Simulation summary

## amorphous InGaZnO₄ generated with a cooling rate of 3 K/ps, H that isn't a hydroxyl's at an O vacancy holding one H (charge 0; with one electron trapped on metals)
LAK on r2SCAN geometries results
remark: not checked against measurements; a learned potential made the glass; such forms are almost never the stable ones; most sites may ionize in a larger cell; some sites aren't minima in HSE06; some sites have a separate and much higher structure than the next lower charge's
a_iso(¹H), mean of 3 sites with 2 Zn bonded: 88 MHz

## non-crystalline Ga-Zn oxide of metal composition Ga:Zn = 1:5, H atom (neighbours Zn at 1.68 Å (which has 3 O), Zn at 1.68 Å (3 O); nearest O at 2.83 and 2.91 Å) at an O vacancy holding one H (charge 0; as H on metal; the missing O was bonded to 4 Zn; nearest metals Zn at 2.0 Å, Zn at 2.0 Å, Zn at 2.1 Å, Zn at 2.3 Å and Zn at 3.5 Å)
LAK on r2SCAN geometries results
remark: not checked against measurements; a learned potential made the glass; it may ionize in a larger cell; this form is never the stable one in HSE06
¹H Fermi contact hyperfine coupling: 66.7 MHz
smallest-magnitude principal value of the ¹H hyperfine tensor: 62.9 MHz
¹H hyperfine coupling tensor principal component (intermediate in magnitude): 63.5 MHz
largest-magnitude eigenvalue of the ¹H hyperfine matrix: 73.8 MHz

## amorphous In-Ga-Zn oxide (In:Ga:Zn = 2:3:1), H that isn't a hydroxyl's at an O vacancy holding one H (charge 0; with one electron trapped on metals)
LAK on r2SCAN geometries results
remark: not checked against measurements; a learned potential made the glass; such forms are almost never the stable ones; some sites may ionize in a larger cell; some sites aren't minima in HSE06; some sites have a separate and much higher structure than the next lower charge's
isotropic ¹H hfcc, average of the 8 sites where it's bound to 1 In and 1 Ga: 62 MHz
isotropic ¹H hfcc, average of the 3 sites where it's bound to 1 In and 1 Zn: 114 MHz